DFT results

Compound & Case & Functional & Remark & Lattice thermal conductivity κ$_{L}$ at 300 K including only the force-constant perturbation of the defect [W/m·K] \\
\hline
ZB indium arsenide & Si dopant on an As site (Si$_{\mathrm{As}}$), N$_{defect}$ = 1e20 cm^-3, charge state -1, free-carrier scattering omitted & PBEsol (partly with r2SCAN force constants) + T-matrix and Boltzmann transport & the same calculation in r2SCAN missed its lab check on dopants that give free carriers; the defect's scattering is probably a little low; the host's gap nearly or wholly closes in this functional & 18.7 \\